Calculated properties

| crystal | case | theory | remark | ΔBE(Cu 2p3/2) vs. the substrate peak [eV] | Cu 2p3/2 core-level shift excluding final-state screening, relative to the same line of the substrate [eV] | final-state relaxation term in BE(Cu 2p3/2) − BE(substrate Cu 2p3/2) [eV] |
|---|---|---|---|---|---|---|
| bare Cu2O(111) | surface Cu atom (bonded to O, and to C, O and Mo of the adsorbate; 0.7 Å below the adsorbate-free surface's top heavy atom) beside intact adsorbed Mo(CO)6, coverage 0.81 per nm² | r2SCAN ΔSCF on r2SCAN+rVV10 geometries | its lab check passed, but had no case like this; another termination may be more stable; the surface is metastable, as it has a lower form; partly dissociated, with a bond stretched by over 18%; includes a rearrangement of the slab; a bond of the surface opens; less sure for a transition metal in a compound | 0.68 | 0.54 | 0.14 |